formula	symmetry	system	functional	result
Ba2UZnO6	#225	-	HSE06	calculated min. direct gap 3.734 eV
CdCuNaS$_2$	P3m1, trigonal	at 6 GPa	r2SCAN+rVV10	calculated min. direct gap 0.740 eV
Al5PBi2Sb2	I-4m2	-	HSE06	calculated min. direct gap 0.945 eV
C$_5$H$_5$Cl$_3$Hf	P2$_1$/m, monoclinic	at 1.5 GPa	r2SCANh	calculated min. direct gap 4.894 eV
CdMg$_3$Se$_2$Te$_2$	R3m, rhombohedral	at 2 GPa	r2SCAN	calculated min. direct gap 1.879 eV
CaZnAsI	R-3m	+5.4% shear strain between [1-100] and [0001]	LDA	calculated min. direct gap 0.489 eV
LaCN2Cl	P21/m	-	HSE06@PBE	calculated min. direct gap 5.751 eV
Rb$_2$Sb$_2$Si	Ibam, orthorhombic	(010) in-plane biaxial strain of -0.5%	PBEsol	calculated min. direct gap 0.740 eV
Cu2MoSe4	I-42m	+3.6% shear strain between [100] and [001]	HSE06	calculated min. direct gap 1.798 eV; median optical transition energy 4.174 eV
HfKO$_6$TiY	F$\bar{4}$3m, cubic	keeping the KLaHfTiO$_6$ lattice	QSGW	calculated min. direct gap 4.808 eV
Cl$_6$InY	C2/c, monoclinic	-	HSE06+D3(BJ)	calculated min. direct gap 5.012 eV
CoNbSi	F$\bar{4}$3m, cubic	-	r2SCAN	calculated min. direct gap 1.458 eV